DFT results

Compound	Symmetry	Method	Remark	Formation energy [eV/atom]	experiment
PtNbS4	P2/m, #10	AM05	doubtful: it includes the strain energy of another functional's geometry	-0.48	-
FeMn3As4	Pm, #6	PBE	-	-0.25	-
ordered Zr1.5Ti1.5C2	P3m1, #156	MACE-MPA-0 (machine-learned potential)	-	-0.67	-
OsNbLi2O6	R3, #146	LDA	-	-2.27	-
CrV2B	Pnma, #62	PBE	-	-0.27	-
MoNbTa2P4	Pmm2, #25	PBEsol	-	-0.97	-
ZnMnS2	P-3m1, #164	PBE	not the ground state	-0.49	-
LiNbO3 (LN)	P4/mbm, #127	PBE	-	-2.51	LiNbO3 (R3c): formation enthalpy -1338 kJ/mol